Computed values

Ag on Al's site in α-Al2O3 in R-3c (charge -2, Ag relaxed off the site) was studied in DFT-HSE06, where its silver–oxygen separation (3 closest O atoms neighbouring Ag or its initial position) equals 2.06 Å, its Ag–O stretching force constant for the 3 nearest O atoms among the neighbors of Ag and of its initial site equals 12.0 eV/Å², its Ag–O distance (4th to 6th nearest O among the neighbors of Ag and of its initial site) equals 2.51 Å and its radial force constant for the 4th to 6th shortest Ag–O contacts (counting O atoms neighbouring Ag or its unrelaxed site) equals 2.3 eV/Å².
Within DFT-r2SCAN, an Ag substitutional on In (Ag_In) in c-In2O3 (C2-symmetric In site, neutral) is found to have a distance between Ag and its 2 nearest O neighbours of 2.01 Å, an Ag–O stretching force constant for the 2 nearest O neighbors of 11.1 eV/Å², a silver–oxygen separation for the 3rd to 4th closest neighbouring oxygen atoms of 2.13 Å, a spring constant for stretching between silver and the 3rd to 4th closest oxygen atoms of 4.7 eV/Å², a silver–oxygen separation for the 5th to 6th closest neighbouring oxygen atoms of 2.53 Å and a k_stretch(Ag–O) for the 5th–6th nearest O of 0.7 eV/Å².